{"formula": "ZrTiTe4", "sg": "#12", "xc": "r2SCAN+rVV10", "mean interband ε2 from 800 to 2500 nm": 19}
{"formula": "BaAl2Ge2O8", "sg": "#14", "xc": "DFT-r2SCAN", "mean electron mass [m_e]": 0.46}
{"formula": "RbAg2OsBr8", "sg": "#2", "xc": "r2SCAN+rVV10", "mean Bader charge (Rb) [e]": 0.87, "mean Bader charge (Ag) [e]": 0.56, "mean Bader charge (Os) [e]": 1.16, "mean Bader charge (Br) [e]": -0.39}
{"formula": "La2FeAlO6", "sg": "#148", "xc": "r2SCAN+U", "energy above hull [meV/atom]": 21, "density [g/cm³]": 6.55}